{"formula": "gas-phase reaction SiF3(NiPr2) → SiHF3 + iPrN=CMe2", "xc": "transition-state theory on r²SCAN-D4//PBE0-D3(BJ)", "remark": "not checked against measurements", "log10 of the high-pressure-limit rate constant in s⁻¹ at 200 °C": -15.7, "log10 of the high-pressure-limit rate constant in s⁻¹ at 300 °C": -10.6, "log10 of the high-pressure-limit rate constant in s⁻¹ at 400 °C": -7.1}
{"formula": "thermal atomic layer deposition of rhodium on Rh(211) from cyclopentadienylbis(ethylene)rhodium(I) with H2 as the co-reactant", "case": "doses: 10 Pa for 2 s then 100 Pa for 10 s, with 5 s purges", "xc": "a mean-field microkinetic model on optB88-vdW//rev-vdW-DF2 (worse than guessing on published processes)", "remark": "this model missed its lab check; every site acts as a step edge in the model; the precursor already loosens a ligand as it lands; the model has no sink for the precursor's carbon, so any that stays limits growth; self-limited growth", "net areal density of Rh atoms added per cycle at 300 °C [atoms/nm²]": 2.4, "net areal density of Rh atoms added per cycle at 400 °C [atoms/nm²]": 2.0}
{"formula": "gaseous Al(NMe3)", "case": "name: (trimethylamine)aluminium", "xc": "PBE0-D3(BJ)//ωB97X-D3(BJ)", "remark": "not checked against measurements", "vertical ionisation energy (VIE) [eV]": 4.79, "IP_ad [eV]": 4.74}
{"formula": "Mo–Pb pair (neutral atoms, isolated)", "case": "lowest-energy state found, zero impact parameter, as a function of c.m. collision energy", "xc": "scalar-relativistic LDA", "remark": "not checked against measurements", "distance of closest approach at 300 eV [Å]": 0.991, "distance of closest approach at 1000 eV [Å]": 0.744, "distance of closest approach at 3000 eV [Å]": 0.543}
{"formula": "AlN(0001) slab with its topmost Al atoms present as 75% Al–NH2 and 25% Al–NH3", "case": "band of the N-H stretch of hydrogen-bonded NH3 bonded to Al (the higher in wavenumber of 2 such; 3 modes per cell), lateral cell size 1.0 nm²", "xc": "rev-vdW-DF2", "remark": "not checked against measurements; the slab has an unscreened polarization field", "IR intensity per cell with the field normal to the surface [km/mol]": 0.5}
{"formula": "transition state for the gas-phase protolysis reaction SiH(CH3)3 + HCl → SiHCl(CH3)2 + CH4", "case": "along the singlet reaction coordinate", "xc": "ωB97X-D3(BJ)", "r(H–C) for the bond being formed [Å]": 1.24, "Mayer bond order of the forming H-C bond": 0.52}
{"formula": "a-InGaZnO4 cooled at a rate of 270 × 10¹² K/s", "case": "O atom (bonded to 1 In, 1 Ga and 2 Zn; to 1 In, 1 Ga and 1 Zn without the defect; 2.94 Å from the defect) at interstitial H (charge -1; as H on metal; nearest metals Ga at 1.6 Å, Ga at 2.2 Å, In at 2.2 Å, Ga at 2.8 Å and Zn at 3.0 Å)", "xc": "r2SCAN meta-GGA", "remark": "such values missed their lab check; a learned potential made the glass; usually not the lowest form at this charge", "oxygen-17 quadrupolar coupling C_Q [MHz]": 3.83, "asymmetry parameter η of the electric field gradient tensor": 0.42}
{"formula": "reaction of adsorbed Ta(CH3O)3N with adsorbed H to form adsorbed Ta(CH3O)2N and CH3OH on the N-terminated (10-11) surface of ε-TaN", "xc": "harmonic transition-state theory on r²SCAN+rVV10//rev-vdW-DF2", "remark": "the same calculation in rev-vdW-DF2 missed its lab check on barriers; the saddle is only one stage's, and another may be higher; DFT didn't follow the whole path", "log10 k_fwd (s⁻¹ per site, unit coverages) at 200 °C": -10.6, "log10 k_fwd (s⁻¹ per site, unit coverages) at 300 °C": -6.4, "log10 k_fwd (s⁻¹ per site, unit coverages) at 400 °C": -3.5, "log10 k_b (s⁻¹ per site, unit coverages) at 300 °C": 4.0}
{"formula": "gas-phase formation of Zn(SiHCl2)(C2H5) and C2H6 from Zn(C2H5)2 and SiH2Cl2 by silylation", "xc": "transition-state theory with Eckart tunneling on PBE0-D3(BJ)//ωB97X-D3(BJ)", "remark": "not checked against measurements", "log10 of the bimolecular rate constant in cm³/(molecule·s) at 100 °C (high-pressure limit)": -32.5, "log10 of the bimolecular rate constant in cm³/(molecule·s) at 200 °C (high-pressure limit)": -28.9, "log10 of the bimolecular rate constant in cm³/(molecule·s) at 300 °C (high-pressure limit)": -26.5, "log10 of the bimolecular rate constant in cm³/(molecule·s) at 400 °C (high-pressure limit)": -24.8}
{"formula": "gas-phase dissociative electron attachment e⁻ + PH2(SiMe3) → PH2 + SiMe3⁻", "xc": "B2GP-PLYP-D3(BJ)//ωB97X-D3(BJ)", "remark": "not checked against measurements", "thermochemical onset at 0 K [eV]": 2.39}
{"formula": "Mo(110), with half a layer of O in threefold hollows (2×1)", "case": "adsorbed atomic F, coverage 0.89 per nm²", "xc": "r²SCAN on r²SCAN+rVV10 geometries", "work function of the adsorbate-covered surface [eV]": 5.25}
{"formula": "anatase TiO2", "case": "(001) film at +2% biaxial strain, space group I41/amd, the ideal anatase cell's axes a ≤ b, single domain at 0 K and fixed strain", "xc": "DFT-LDA", "remark": "the same calculation in r2SCAN+rVV10 missed its lab check", "relative permittivity normal to the film between −1 and +1 MV/cm": 26.4, "out-of-plane ΔP at 1 MV/cm [μC/cm2]": 2.25, "energy density ∫E dP on charging to 1 MV/cm along the surface normal [J/cm³]": 1.13}
{"formula": "the aqueous cleavage of the Si-N bond of Si(NHSiH3)(NH2)2-NHSiH3 (a cluster model of silicon nitride) by water", "case": "3 further explicit waters, in pure water, associative path", "xc": "LC-ωPBE-D3(BJ)/SMD//B3LYP-D4", "remark": "this method missed its lab check; ωB97M-V's Si-N barriers are far below those from measured etch rates", "effective activation Gibbs energy at 25 °C (maximum rise above the lowest preceding minimum, reactants included) [kJ mol⁻¹]": 76.9, "log10(k_Eyring/s⁻¹) per bond at 25 °C in pure water": -0.7}
{"formula": "gaseous HNCO", "case": "name: isocyanic acid", "xc": "CCSD(T)//ωB97X-D3(BJ)", "vertical ionisation energy (VIE) [eV]": 11.73, "IP_ad [eV]": 11.55}
{"formula": "BCl3/α-Al2O3(0001) adsorption system, bare surface", "case": "adsorbed without dissociation, 0.73/nm²", "xc": "RPA@PBEsol//r²SCAN+rVV10", "remark": "not checked against measurements; at best metastable, as a reacted form is lower in r2SCAN+rVV10; a bond of the surface opens", "adsorption energy, negative when adsorption is favourable [eV]": -1.74}
{"formula": "the aqueous cleavage of the Si-Si bond of Si(SiH3)(PH2)(OH)-SiH3 (a cluster model of silicon with phosphorus) by F⁻", "case": "3 further explicit waters, etchant at 1 mol/L, associative path", "xc": "ωB97M-V/C-PCM//B3LYP-D4", "remark": "this method missed its lab check; the change with temperature is unreliable", "log₁₀(k_TST/s⁻¹) per bond (80 °C, [etchant] = 1 M)": 2.6}